Calculated properties

rhombohedral Cs2RbSbF6 [R3, no. 146] | r2SCAN meta-GGA (remark: doubtful: two programs disagree under PBEsol) | mean electron effective mass: 1.51 m_e
trigonal Zn2SeTe [P3m1, no. 156], at a pressure of 0.5 GPa | PET-MAD-S 1.6 (machine-learned potential) | volume: 25.4 Å³/atom
rhombohedral FeAsF6 [R-3, no. 148] | PBEsol+DMFT (remark: not the ground state) | largest lasting moment of a d shell in the paramagnet: 4.808 μB | largest instantaneous moment of a d shell: 4.826 μB
monoclinic Ba6S5Te [C2/m, no. 12] | PET-OMAD-S (machine-learned potential) (remark: without LO-TO splitting) | highest zone-center phonon frequency: 212 cm-1